First-principles data

| crystal | symmetry | system | method | remark | result |
|---|---|---|---|---|---|
| substitutional W on the Mo site in the Mo(110)/amorphous Al2O3/Mo(110) stack with 6.2 extra O atoms per nm² | - | interface 1, first electrode layer from the oxide, 6 molybdenum and 3 oxygen neighbours, N = 8.9×10¹³ cm⁻² | LAK | one site in one model; not checked against measurements | formation energy at the electrode's Fermi level (against bcc W and bcc Mo) 0.45 eV |
| O vacancy near the interface of orthorhombic HfO2(100) on amorphous SiO2 | - | 3.0 Å into the orthorhombic HfO2 from interface 1, total charge 0, reaction: among the atoms of the O vacancy + H2, a step that breaks Hf-H and forms Hf-H and Hf-H | DFT (r2SCAN) | one path at one site in one model; the start was held apart, and is no minimum; not checked against measurements | reaction energy -0.58 eV |
| Ni at the Σ27 (115)[1-10] symmetric tilt grain boundary in fcc Cu | - | substituting for Cu, 1.0 solute atoms per nm² | DFT (r2SCAN) | may depend on the cell's size; the solute's site lies off the boundary plane | min. Ni-Cu interatomic distance, d_min 2.43 Å; Bader charge of the Ni solute -0.09 e; dilation normal to the GB plane relative to the clean GB -0.01 Å |
| m-Hf0.5Zr0.5O2 (001) slab in vacuum (P21/c, 2 cation layers) | - | Hf planes alternating with Zr planes, H2O coverage: 2 per 27 Å² cell on each face | HSE06 on r²SCAN+rVV10 geometries | not checked against measurements; sensitive to the arrangement of H | magnitude of the vacuum-level step across the film 0.11 eV |
| NiCl2* → NiCl* + Cl* on H-precovered Al/Ni-terminated NiAl(110) (12.8 H/nm²) | - | supercell area of 0.94 nm² | harmonic transition-state theory on optB88-vdW//rev-vdW-DF2 | the same calculation in rev-vdW-DF2 missed its lab check on clean surfaces' barriers; the layer rearranges into a higher form than its reference, and a lower one may exist; the barrier may be too high, as the path starts above the reactants' lowest state; the saddle has no imaginary mode on a rigid slab | log10 of the forward rate coefficient in s⁻¹ at 200 °C 8.1; log10 of the forward rate coefficient in s⁻¹ at 300 °C 8.9; log10 of the forward rate coefficient in s⁻¹ at 400 °C 9.5 |
| monoclinic HfO2 | - | nitrogen–copper complex (N(O)–Cu(i)), charge +2, on the O site with 3 Hf at 2.04 to 2.14 Å, atom: Hf with 6 O at 2.04 to 2.22 Å, 1 N at 2.16 Å and 1 Cu at 2.56 Å, 2.2 Å from the defect | PBEsol ΔSCF on r²SCAN geometries | such values missed their lab check, which had only other elements; the frozen core may make Hf's shifts 10 to 20% too large | binding-energy shift of the Hf 4f photoemission peak from its position in the defect-free material 0.10 eV |
| the aqueous cleavage of the Zr-O bond of Zr(OSiH3)2(OH)-OSiH3 (a cluster model of a silicate of Zr) by HCl | - | 3 further explicit waters, etchant at 1 mol/L, its parts already together, a path on which the metal first binds the new group | ωB97M-V/SMD//B3LYP-D4 | this method missed its lab check; the change with temperature is unreliable; B3LYP-D4 and ωB97M-V disagree, so the saddle may be misplaced; the metal has fewer neighbors than in many solids, so may react far more easily than its film; the metal may hold too few waters; ωB97M-V's barriers on metals are below measured ones; forms with a further bridge, which can be much lower, were left out | ΔG‡ at 80 °C (maximum rise in G from the reactants or any prior minimum) 53.2 kJ/mol; lg(k/s⁻¹) per bond from Eyring theory at 80 °C and c(preassociated etchant) = 1 mol/L 5.0 |
| zinc-blende GaP | - | cadmium–magnesium complex (Cd(Ga)–Mg(Ga)), Q = -1, S = 1/2, point group ~Cs | hybrid DFT (HSE06) | - | total spin population on the Cd atoms 0.04 electrons; total spin population on the Ga atoms 0.04 electrons; total spin population on the Mg atoms 0.03 electrons; total spin population on the P atoms 0.89 electrons |
| wurtzite GaN | P63mc | manganese–nitrogen complex (Mn(Ga)–N(i)), charge +1, spin 2, about Cs symmetry, nucleus: N with 1 N at 1.27 Å, 2 Ga at 2.01 Å and 1 Mn at 2.03 Å, part of the defect, 2.03 Å from the atom with the most spin | hybrid DFT (HSE06) | a state with opposed spins is lower; not HSE06's ground state | Np↑ − Np↓ in the atom's PAW sphere 0.115 electrons |
| 5-atom Sb cluster on Ru(0001) covered by a full monolayer of H in fcc hollow sites | - | lowest-energy 3D or upright configuration | r²SCAN+rVV10 | - | d_min(Sb-Sb) in the cluster 2.87 Å; shortest distance to a surface Ru atom 2.60 Å; cluster net charge from Bader analysis 1.01 e; net spin magnetisation of the cluster by Hirshfeld partitioning 0.0 μ_B; adhesion energy relative to the free cluster frozen in its supported geometry (positive = bound) 5.90 eV |
| cleavage of one Mo–N(CH3)2 bond in adsorbed Mo((CH3)3CN)2(N(CH3)2)2 to give Mo((CH3)3CN)2(N(CH3)2)* + N(CH3)2* on the Mo(110) slab precovered by 4.6 CO species per nm² | - | supercell area of 1.75 nm² | rev-vdW-DF2 | this method missed its lab check on clean surfaces' barriers | transition-state energy relative to the adsorbed reactant 0.68 eV; transition-state energy relative to that on the clean surface, both referenced to the gas phase -0.05 eV |
| a 5-atom Au cluster on TiN(111), with a full layer of F in the places of the next N | - | lowest form found, unreacted with the surface | r²SCAN+rVV10 | this method missed its lab check; the intact adatom is only metastable; a larger cell may hold a lower, longer shape; rests on an intact structure that is metastable against reacting with the surface; an idealized termination | E_detach (one atom to an isolated adatom) 2.31 eV |
| added sulfur atom in amorphous WSi2 | - | in one cell, at the highest saddle of the easiest endless path, with nearby atoms Si 2.11, Si 2.12, Si 2.34, W 2.72 Å away, without zero-point energy | PBEsol on rescaled r²SCAN geometries | not checked against measurements; a most stable site has a host atom moved to another place, and a lower one may have been missed; for H in metallic glasses such barriers are mostly above the measured ones; a learned potential made the glass | activation energy for diffusion 3.28 eV |
| bilayer of α-In2Se3-type In2S3 (fourfold side up) on α-In2Se3-type In2S3 (fourfold side down) in AbBcA AcBbA stacking | - | layers pressed together at 8 GPa, registry given from bottom to top, anions as capital letters | HSE06-D3(BJ) on r²SCAN+rVV10 geometries | not checked against measurements; a layer's own planes slip at some shifts, so it may keep its form only by symmetry; sensitive to the layer spacing, which this method didn't relax | energy (enthalpy) relative to AbBcA BaCcB stacking 637.27 meV per unit cell |
| ZrO2 in the tetragonal P42/nmc structure with V replacing 6.25% of the cations and N replacing 3.12% of the anions | - | cell and ions relaxed to zero stress, single Zr30V2O62N2 SQS cell | hybrid DFT (HSE06) | not checked against measurements | average high-frequency dielectric constant ε∞ 4.88 |
| interstitial oxygen near the interface between SiO2 and Si(111) | - | 9.0 Å into the Si from interface 2, bonded to 2 Si at charge 0 | DFT (r2SCAN) | one site in one model; shallow levels aren't counted | single stable charge state over the full range of EF in the Si gap 0.00 e |
| one Br atom on free-standing graphene with a divacancy whose 4 rim atoms are replaced by O | - | - | r²SCAN+rVV10 | barely checked against measurements | energy required to remove the atom from its most stable site to the free-atom state 1.37 eV; ΔE relative to ½ Br2, deepest site -0.22 eV; change in adsorption energy from the pristine sheet to the deepest site, negative if more strongly bound -0.63 eV |
| amorphous SiO2 network averaging 1/6 OH group per Si atom (model stoichiometry Si36O75H6) | - | one Cl2 molecule, static, min.-energy site, 1 cell, d(center–nearest atom) = 3.23 Å in pristine glass, min. contact d(Cl···H) = 2.95 Å | r²SCAN+rVV10 | the glass is a bond-switching model | highest harmonic frequency of the guest (host atoms fixed) 550 1/cm; guest harm. vib. freq. (2nd highest, glass fixed) 100 1/cm; 3rd highest harmonic vibrational wavenumber of the guest in the rigid glass 50 1/cm; harmonic vibrational frequency of the guest's 4th highest mode with the glass atoms frozen 50 1/cm; harmonic vibrational frequency of the guest's 5th highest mode with the glass atoms frozen 40 1/cm; harmonic vibrational frequency of the guest's 6th highest mode with the glass atoms frozen 20 1/cm |
| non-crystalline In–Ga–Zn oxide with [In]:[Ga]:[Zn] = 2:1:3 | - | In atom (bonded to 5 O; 3.05 Å from the defect) at an O vacancy (charge +2; the missing O was bonded to 2 In and 1 Zn; nearest metals Zn at 2.3 Å, In at 2.3 Å, In at 2.8 Å, In at 3.1 Å and In at 3.2 Å) | DFT (r2SCAN) | not checked against measurements; a learned potential made the glass; without the cell's charged background, about 0.2 eV higher per unit of positive charge; with the core hole its sign may differ | ΔEB(In 1s, initial state) with respect to the pristine-film In average -0.25 eV; initial-state chemical shift of the In 1s XPS binding energy from the same atom's defect-free value -0.03 eV |
| gas-phase dissociative ionization e⁻ + PMe2(NEt2) → PMe(NEt2)⁺ + CH3 + 2 e⁻ | - | - | CCSD(T)//ωB97X-D3(BJ) | not checked against measurements | thermochemical threshold at 0 K 8.93 eV |
| SiH3 adsorbed on Si-terminated IrSi(011) (axes b < a < c) precovered with 5.1 F per nm² | - | 1.57 nm² cell | RPBE//rev-vdW-DF2 | the same calculation in rev-vdW-DF2 missed its lab check on clean surfaces | E_f (vs. SiH4(g), H2(g)) -0.93 eV |
| a Ga dangling bond (backed by two As and one O) near the interface of Al2O3 on cation-terminated In0.5Ga0.5As(001) | - | 0.5 Å into the In0.5Ga0.5As from interface 2, the lower cation-terminated (001) face of In0.5Ga0.5As against Al2O3, total charge 0, reaction: Ga• + H2 → Ga-H + H | LC-ωPBE | one path at one site in one model; not checked against measurements | E(separated products) − E(separated reactants) 1.19 eV |
| non-crystalline In–Ga–Zn oxide with [In]:[Ga]:[Zn] = 1:4:1 | - | O atom (bonded to 2 In and 1 Ga; 3.26 Å from the defect) at interstitial H (charge +1; as a hydroxyl; nearest metals Ga at 2.4 Å, Ga at 2.4 Å, Ga at 2.8 Å, Zn at 3.0 Å and Ga at 3.1 Å) | DFT (r2SCAN) | not checked against measurements; a learned potential made the glass; without the cell's charged background, about 0.2 eV higher per unit of positive charge; with the core hole its sign may differ | ΔEB(O 1s, initial state) with respect to the pristine-film O average 0.22 eV; initial-state chemical shift of the O 1s XPS binding energy from the same atom's defect-free value 0.02 eV |
| tin interstitial in amorphous Ti38B25N37 | - | largest interstitial voids as initial sites, relaxed, arithmetic mean over sites | DFT (r2SCAN) | this method missed its lab check; a learned potential made the glass; other atoms move most in some hops; a lower path may be missing; single hops understate the barrier to diffusion | single-hop diffusion barrier, easiest hop 2.22 eV; solution energy at the transition state of the lowest-barrier hop (bulk Sn reference) 4.16 eV |
| alpha-quartz SiO2 | P3221 | cadmium substituting for silicon (Cd(Si)), charge +2, spin 2, about C2 symmetry, nucleus: Si with 4 O at 1.60 to 1.63 Å, 3.44 Å from the atom with the most spin, mean of 2 alike | PBEsol on HSE06 geometries | a lower, rearranged state exists; the ground state is unsure | spin-up minus spin-down electron count in the atom's Voronoi cell -0.001 electrons |
| gaseous Y(NH2)(OiPr)2 | - | name: amidodiisopropoxoyttrium | PBE0-D3(BJ)//ωB97X-D3(BJ) | not checked against measurements | VIE 8.32 eV; ionization energy (adiabatic) 7.78 eV; EA_v 0.27 eV; EA (adiabatic) 0.47 eV; VDE of the anion 0.66 eV |
| beta-Ga2O3 | C2/m | Se on O's site, threefold (two octahedral Ga neighbors) O site, charge +2, Se relaxed off the site, no free-carrier scattering, 1e20 defects/cm³ | r²SCAN + T-matrix and Boltzmann transport | this method missed its lab check on dopants that give free carriers; the defect's scattering is probably a little low | mode-averaged phonon-defect scattering rate at 1.5 THz with only the interatomic force constants (IFCs) perturbed 10 ns⁻¹; mode-averaged phonon-defect scattering rate at 2 THz with only the interatomic force constants (IFCs) perturbed 43 ns⁻¹; mode-averaged phonon-defect scattering rate at 3 THz with only the interatomic force constants (IFCs) perturbed 100 ns⁻¹; mode-averaged phonon-defect scattering rate at 4 THz with only the interatomic force constants (IFCs) perturbed 120 ns⁻¹; mode-averaged phonon-defect scattering rate at 6 THz with only the interatomic force constants (IFCs) perturbed 140 ns⁻¹ |
| non-crystalline In–Ga–Zn oxide with [In]:[Ga]:[Zn] = 3:2:1 | - | O atom (bonded to 3 In; 2.97 Å from the defect) at an O vacancy (charge +2; the missing O was bonded to 3 In and 1 Zn; nearest metals In at 2.3 Å, In at 2.3 Å, Zn at 2.5 Å, In at 2.5 Å and Ga at 3.4 Å) | LAK on r²SCAN geometries | such values missed their lab check; a learned potential made the glass; includes a lasting rearrangement of the glass; the sign means little, as η is near 1 | ¹⁷O QCC (C_Q) -3.63 MHz |
| non-crystalline In–Ga–Zn oxide with [In]:[Ga]:[Zn] = 1:3:6 | - | O atom (neighbours Ga at 1.86 Å (which has 4 O), Ga at 1.87 Å (3 O), Zn at 1.96 Å (5 O); 3.31 Å from the defect) at an O vacancy holding one H (charge 0; as H on metal; the missing O was bonded to 1 In, 1 Ga and 1 Zn; nearest metals Ga at 2.1 Å, Zn at 2.2 Å, In at 2.2 Å, Zn at 3.3 Å and Zn at 3.5 Å) | LAK on r²SCAN geometries | a learned potential made the glass; it may ionize in a larger cell; this form is never the stable one in HSE06 | Ns↑ − Ns↓ in the atom's PAW sphere 0.009 electrons; np↑ − np↓ within the atomic PAW sphere 0.045 electrons |
| periclase (MgO) | - | nitrogen–sodium complex (N(O)–Na(Mg)), charge +1, spin 1/2, about Cs symmetry, nucleus: Na with 5 O at 2.20 to 2.23 Å and 1 N at 2.70 Å, part of the defect, 2.7 Å from the atom with the most spin | DD-PBE0 on HSE06 geometries | this charge is never the stable one | e²qQ/h for ²³Na 5.73 MHz; spin-up minus spin-down electron count in the atom's Voronoi cell -0.001 electrons |
| bare Si(100), with buckled dimers (p(2×2)) | - | one impact of a neutral 25 eV Xe atom, incident along the normal, aimed at a point 0.1 Å from the highest Si atom, on a line that passes 0.10 Å from Si at the top and 1.82 Å from Si 1.4 Å below the top, slab at 0 K | PBEsol molecular dynamics | not checked against measurements; one trajectory, not a mean | number of lost slab bonds between the atoms that remain, after relaxing 12; number of new bonds in the slab between the atoms that remain, after relaxing 19 |
| Mg3CdTe4 | P-43m | molybdenum substituting for magnesium (Mo(Mg)), atomically ordered alloy | r²SCAN+rVV10 with HSE06 band edges | spin-orbit coupling matters here, and is left out; less sure for a partly filled d or f shell; the host's gap may be too narrow | double donor level (2+/1+) above Ev 0.75 eV; double donor level (2+/1+) below Ec 2.00 eV; transition level (1+/1-) above Ev 1.79 eV; transition level (1+/1-) below Ec 0.96 eV |